Simulation summary

| compound | space group | case | method | remark | result |
|---|---|---|---|---|---|
| reaction CHClBr(g) + e⁻ → CHCl⁺(g) + Br⁻(g) + e⁻ | - | - | CCSD(T)//ωB97X-D3(BJ) | not checked against measurements | thermochemical threshold at 0 K 8.78 eV |
| PtF5 adsorbed on Pt(111) | - | - | optB88-vdW//rev-vdW-DF2 | the same calculation in rev-vdW-DF2 missed its lab check | surface binding energy of the adsorbate, E_b (negative if bound) -3.69 eV; formation energy with Pt(s), HF(g) and H2(g) as reference states 3.86 eV |
| the gas-phase dissociation Si2HCl5⁺ → Si(SiCl3)Cl2⁺ + H | - | parent molecule: pentachlorodisilane | ωB97M-V//ωB97X-D3(BJ) | not checked against measurements | dissociation energy D_0 1.49 eV |
| amorphous ternary oxide containing gallium and zinc in a mole ratio of 1 to 5 | - | O atom (bonded to 4 Zn; 3.26 Å from the defect) at an O vacancy holding one H (charge +1; as H on metal; the missing O was bonded to 4 Zn; nearest metals Zn at 1.8 Å, Zn at 1.9 Å, Zn at 1.9 Å, Zn at 2.7 Å and Ga at 3.8 Å) | DFT-r2SCAN | not checked against measurements; a learned potential made the glass; without the cell's charged background, about 0.2 eV higher per unit of positive charge; with the core hole its sign may differ | initial-state O 1s core-level binding energy shift relative to the O average in the defect-free film 0.18 eV; ΔE_B(O 1s, initial state) with respect to the same site in the defect-free cell 0.17 eV |
| gas-phase reaction CoCp(C4H6) → CoCp + butadiene | - | C4H6: butadiene | PBE0-D3(BJ) | not checked against measurements | BDE_298 230.1 kJ/mol; entropy of reaction at 298 K and 1 bar 195 J/(mol K) |
| amorphous form of In2O3 | - | In atom (neighbours O at 2.05, 2.13, 2.17 and 2.20 Å; H at 1.82 Å; nearest metal In at 3.24 Å; 1.82 Å from the defect) at interstitial H (charge -1; as H on metal; nearest metals In at 1.8 Å, In at 2.0 Å, In at 2.5 Å, In at 3.3 Å and In at 3.7 Å) | DFT-r2SCAN | not checked against measurements; a learned potential made the glass; usually not the lowest form at this charge; without the cell's charged background, about 0.2 eV higher per unit of positive charge; with the core hole its sign may differ | initial-state In 1s core-level binding energy shift relative to the In average in the defect-free film 0.05 eV; ΔE_B(In 1s, initial state) with respect to the same site in the defect-free cell -0.05 eV |
| CsCl-type RuAl(110) capped with a thin melt-quenched SiC layer | - | layer areal density 44 atoms/nm², average of 2 samples, 101 Å² in-plane cell | DFT-r2SCAN | not checked against measurements; a learned potential made the layer | k∥-conserving fraction of electron reflection 0.76; R_inter (fraction of electrons reflected into another band) 0.27 |
| rock-salt MgO supercell with 4 of its 16 Mg atoms replaced by Be | - | one quasi-random cell, (111) film clamped to the lattice of VN, space group P1, pseudocubic axes a ≤ b ≤ c, single domain at 0 K and fixed strain | DFT-PBEsol | the same calculation in r2SCAN+rVV10 missed its lab check; for one orientation of the dopants; r2SCAN+rVV10 misses the rise in permittivity seen in real (Be,Mg)O films | average static dielectric constant 10.1; out-of-plane ε(0) 10.7; static dielectric constant ε_0 in the a direction 10.3; static dielectric constant along b 9.53; static relative permittivity along the c axis 10.6 |
| clean W(110) surface | - | Si2Cl6 adsorbed on a full inhibitor layer of aniline (bound by aniline → C6H6N* + ½ H2; 2.0 per nm²), less one molecule per cell,, cell footprint 1.48 nm² | transition-state theory on optB88-vdW//r2SCAN+rVV10 | not checked against measurements; a better pose may have been missed; with estimated vibrations | Arrhenius activation energy for molecular desorption (400 °C) 0.73 eV; log10 of the rate coefficient for molecular desorption in s⁻¹ at 250 °C 9.8; log10 of the rate coefficient for molecular desorption in s⁻¹ at 400 °C 11.4; log10 of the rate coefficient for molecular desorption in s⁻¹ at 550 °C 12.4 |
| tetragonal (P42/nmc) ZrO2 with uncompensated vacancies on 4.69% of the O sites | - | stress-free, Zr32O61 cell | r2SCAN+rVV10 | - | density ρ 6.060 g/cm³; effective IR-active phonon frequency 218 1/cm |
| zirconia | Pca21 | Cu replacing Zr (Cu_Zr) | DFT-r2SCAN | the spin is unsure | unpaired electron count at charge +4 1; unpaired electron count at charge +3 0.0; unpaired electron count at charge +1 2; unpaired electron count at charge -1 2; unpaired electron count at charge -2 1; unpaired electron count at charge -3 0.0 |
| an O vacancy in a stack of monoclinic HfO2(010) between Mo(110) electrodes with 5.6 more O per nm² | - | 4.4 Å from the electrode's outer plane at interface 1, in the monoclinic HfO2, at a site bonded to 4 Hf, 9.4×10¹³ per cm² | LAK | one site in one model; only its sign was checked against measurements | Δφ_bn (positive if EWF rises) -0.01 eV |